Computed values

Formula, Space group, Method, Result
Br2 F1 Sn1 Tl1, #11, r2SCAN+rVV10 shifted to the HSE06 gap, "refractive index at 589 nm at 29° to the c axis 2.16; n (λ = 589 nm, E at 11° to a) 2.43; b-axis refractive index at 589 nm 2.55"
Al1 La2 Mg3 Pd2, #8, r²SCAN, number of 5d electrons per lanthanum atom in filled states 2.5; La 5d-band center vs. E_F (occupied states) -1.96 eV; number of 4f electrons per lanthanum atom in filled states 0.2; La 4f-band center vs. E_F (occupied states) -1.66 eV; number of 4d electrons per palladium atom in filled states 9.4; Pd 4d-band center vs. E_F (occupied states) -3.54 eV